Calculated properties

We ran DFT-LDA on CsHO in Cmc2₁ and found that its theoretical smallest direct gap is 3.591 eV.

When disilver carbonate (Ag₂CO₃) in P2₁/m is calculated with LAK, the theoretical smallest direct gap is 1.715 eV.